Simulation summary

* 4H-SiC, Os on the Si site (Os_Si), 4H host, nearly Cs-symmetric S = 1/2 center at the silicon k site, net charge +1: PBEsol on HSE06 geometries spin population summed over all C atoms 0.27 electrons, spin population summed over all Os atoms 0.55 electrons, spin population summed over all Si atoms 0.18 electrons